Task: estimate the transition-state theory on rev-vdW-DF2//r2SCAN+rVV10 result for 1-octanethiol adsorbed on amorphous HfO<sub>2</sub> surface with an OH density of 6.7 nm⁻² (2.39 nm² supercell, gas pressure 10 Pa) (remark: not checked against measurements; one patch of a glass that a learned potential made).
Answer: log10(θ) at adsorption-desorption equilibrium for the intact molecule, 250 °C, reactions ignored -4.0

Task: estimate the r2SCAN+rVV10 result for dicarbonyl(cyclopentadienyl)cobalt adsorbed on a full inhibitor layer of acetic acid (bound by AcOH → C2H3O2* + ½ H2; 6.7 per nm²) on bare (111) face of copper (in-plane cell area 1.48 nm²) (remark: not checked against measurements).
Answer: molecular adsorption energy (negative if bound) -0.45 eV

Task: estimate the r2SCAN+rVV10 result for the reaction Si2Cl6 → Si2Cl5* + Cl* at a full inhibitor layer of butanethiol (bound by BuSH → C4H9S* + ½ H2; 6.1 per nm²), less one molecule per cell, on bare W(110) (1.48 nm² cell) (remark: not checked against measurements; from a constrained structure, not a true saddle; the inhibitors move aside, over an unknown barrier; the reference layer relaxed to a lower form).
Answer: ΔE<sub>TS</sub> (vs. separated reactants) 1.59 eV, E<sub>a</sub> from the adsorbed state 2.15 eV and E<sub>TS</sub>(inhibited) − E<sub>TS</sub>(uninhibited), each at its best site 2.30 eV

Task: estimate the transition-state theory on HSE06-D3(BJ)//r2SCAN+rVV10 result for tetrakis(ethylmethylamido)hafnium adsorbed on amorphous SiO<sub>2</sub> with 4.1 Si-CH<sub>3</sub> groups/nm² (in-plane cell area 1.45 nm²) (remark: not checked against measurements; one patch of a glass that a learned potential made; the slab may have a lower form).
Answer: activation energy for molecular desorption from the Arrhenius equation at 250 °C 0.90 eV, log10 of the molecular desorption rate constant in s⁻¹ at 150 °C 8.4, log10 of the molecular desorption rate constant in s⁻¹ at 250 °C 10.5, log10 of the molecular desorption rate constant in s⁻¹ at 350 °C 11.9 and log10 of the molecular desorption rate constant in s⁻¹ at 450 °C 12.8

Q: What does transition-state theory on HSE06-D3(BJ)//r2SCAN+rVV10 give for bis(ethylcyclopentadienyl)ruthenium adsorbed on a full inhibitor layer of 1,2-ethanedithiol (bound by ethanedithiol + NH2* → C2H5S2* + NH3; 3.4 per nm²), less one molecule per cell, on NH<sub>2</sub>/NH-terminated amorphous Si<sub>3</sub>N<sub>4</sub> (4.3 NH<sub>2</sub>/nm², 4.3 NH/nm²) (1.16 nm² supercell, gas pressure 10 Pa) (remark: not checked against measurements; one patch of a glass that a learned potential made; the reference layer relaxed to a lower form; the slab has a lower form; with estimated vibrations)?
A: The log10(θ) at adsorption-desorption equilibrium for the intact molecule, 250 °C, reactions ignored is -6.2.

Q: What does r2SCAN+rVV10 give for dicarbonyl(cyclopentadienyl)cobalt adsorbed on a full inhibitor layer of acetic acid (bound by AcOH → C2H3O2* + ½ H2; 7.6 per nm²), less one molecule per cell, on bare Ru(0001) (1.57 nm² cell)?
A: The shortest C–H distance between the molecule and an inhibitor (C in the molecule, H in the inhibitor) is 2.73 Å, the height of the precursor Co atom above the topmost heavy atom of the undisturbed layer is 3.0 Å and the Bader net charge of the adsorbate is 0.00 e.

Q: What does transition-state theory on HSE06-D3(BJ)//r2SCAN+rVV10 give for the reaction O-H* + HfCl4 → O-HfCl3* + HCl at a full inhibitor layer of trimethoxy(propyl)silane (bound by Si(nPr)(OMe)3 + H* → SiC5H13O2* + CH4O; 2.0 per nm²), less one molecule per cell, on a-WO<sub>3</sub> surface (4.1 OH nm⁻²) representing the native oxide of tungsten (1.46 nm² supercell, gas pressure 10 Pa) (remark: not checked against measurements; an unconfirmed saddle; one patch of a glass that a learned potential made; other bonds change too; with estimated vibrations)?
A: The log10 of the site-normalised net rate (s⁻¹) at 150 °C, parallel reactions not considered is -2.9, the log10 of the site-normalised net rate (s⁻¹) at 250 °C, parallel reactions not considered is 0.2 and the log10 of the site-normalised net rate (s⁻¹) at 350 °C, parallel reactions not considered is 1.6.

Q: What does optB88-vdW//r2SCAN+rVV10 give for the reaction MoCl5 → MoCl4* + Cl* at a full inhibitor layer of phenylphosphonic acid (bound by PhPO3H2 → PC6H6O3* + ½ H2; 4.5 per nm²) on bare TiN(100) (1.78 nm² cell) (remark: not checked against measurements; a product has no bond to the surface, and might desorb)?
A: The ΔE, separated reactants → adsorbed products is -1.59 eV.

Task: estimate the r2SCAN+rVV10 result for the reaction O-H* + MoO2Cl2 → O-MoO2Cl* + HCl at a full inhibitor layer of butylphosphonic acid (bound by BuPO3H2 → PC4H10O3* + H*; 2.8 per nm²) on w-CoO(0001) with a bridging OH density of 5.7 × 10¹⁴ cm⁻² (Co native oxide model) (in-plane cell area 1.40 nm²) (remark: an unconfirmed saddle; its electronic state is in doubt).
Answer: Bader net atomic charge of the reacting O at the saddle point -1.26 e, Bader net atomic charge of the reacting H at the saddle point 0.60 e, Bader net atomic charge of the reacting Mo at the saddle point 2.43 e and Bader net atomic charge of the reacting Cl at the saddle point -0.72 e

Task: estimate the rev-vdW-DF2//r2SCAN+rVV10 result for the reaction [C4H9S]* + MoCl5 → Cl* + [C4H9S]MoCl4 at a full inhibitor layer of butanethiol (bound by BuSH → C4H9S* + H*; 4.4 per nm²) on pristine NiSi(010) in the Pnma setting, where b is the smallest lattice parameter (in-plane cell area 1.13 nm²) (remark: not checked against measurements; from a constrained structure, not a true saddle; the products lie above the transition state; the slab has a lower form).
Answer: ΔE<sub>TS</sub> (vs. separated reactants) 0.04 eV

Task: estimate the transition-state theory on HSE06-D3(BJ)//r2SCAN+rVV10 result for the reaction Ru(tmm)(CO)3 → Ru(tmm)(CO)2* + CO (Ru(tmm)(CO)3 = tricarbonyl(trimethylenemethane)ruthenium) at a full inhibitor layer of aniline (bound by aniline + OH* → C6H6N* + H2O; 2.7 per nm²) on amorphous MoO<sub>3</sub> with 4.1 OH/nm² (model of the native oxide on Mo) (1.46 nm² supercell, gas pressure 10 Pa) (remark: not checked against measurements; a structure isn't fully relaxed; one patch of a glass that a learned potential made; with estimated vibrations).
Answer: E<sub>a</sub> for desorption of the gaseous product (Arrhenius, 250 °C) 0.13 eV and log10 of the rate coefficient for desorption of the gaseous product in s⁻¹ at 250 °C 13.0

Task: estimate the transition-state theory on r2SCAN+rVV10 result for methoxo(methyl)bis(methylcyclopentadienyl)hafnium adsorbed on H-terminated Si(110) (one H per top-layer Si atom) (1.25 nm² supercell, gas pressure 10 Pa) (remark: not checked against measurements).
Answer: log10(θ) at adsorption-desorption equilibrium for the intact molecule, 250 °C, reactions ignored -9.6

Task: estimate the transition-state theory on optB88-vdW//r2SCAN+rVV10 result for the reaction Ru(tmm)(CO)3 → Ru(tmm)(CO)2* + CO* (Ru(tmm)(CO)3 = tricarbonyl(trimethylenemethane)ruthenium) on bare NiAl(110) slab (0.92 nm² supercell, gas pressure 10 Pa) (remark: r2SCAN+rVV10 missed its lab check on sticking probabilities; a higher saddle may lie on the way; a lower path may exist; the adsorbed molecule has a nearly broken bond; with estimated vibrations).
Answer: log10[k(250 °C)/s⁻¹] for the adsorbed precursor state reacting 7.0

Q: What does transition-state theory on optB88-vdW//r2SCAN+rVV10 give for the reaction O-H* + RuCp2 → O-Ru(C5H5)* + CpH (RuCp2 = bis(cyclopentadienyl)ruthenium) on non-crystalline RuO<sub>2</sub> skin on Ru(0001) carrying 3.8 OH groups per nm² (native oxide of ruthenium, modelled) (1.57 nm² supercell, gas pressure 10 Pa) (remark: not checked against measurements; its electronic state is in doubt; one patch of a glass that a learned potential made)?
A: The E<sub>a</sub> for desorption of the gaseous product (Arrhenius, 250 °C) is 1.23 eV and the log10 of the rate coefficient for desorption of the gaseous product in s⁻¹ at 250 °C is 6.8.

Task: estimate the HSE06-D3(BJ)//r2SCAN+rVV10 result for the reaction Ru(C6H6)(chd·H)* + H2 → RuH(C6H6)* + chd·H2 on amorphous Al2O3 with 7.2 OH per nm², carrying the product of O-H* + Ru(C6H6)(chd) → O-Ru(C6H6)(chd·H)* (1.11 nm² cell) (remark: not checked against measurements; a higher saddle may lie on the way; a lower path may exist; one patch of a glass that a learned potential made; the slab has a lower form).
Answer: E<sub>a</sub> from the adsorbed state 0.67 eV and ΔE<sub>TS</sub> (vs. separated reactants) 0.53 eV

Task: estimate the r2SCAN+rVV10 result for the reaction Si-H* + MoCl5 → Si-MoCl4* + HCl on 4H-SiC(0001) surface with each outermost Si atom capped by a single H (in-plane cell area 0.98 nm²) (remark: this method missed its lab check on barriers; from a constrained structure, not a true saddle; on the hexagonally stacked one of this polytype's two terraces).
Answer: E<sub>a</sub> from the adsorbed state 1.93 eV and ΔE<sub>TS</sub> (vs. separated reactants) 1.57 eV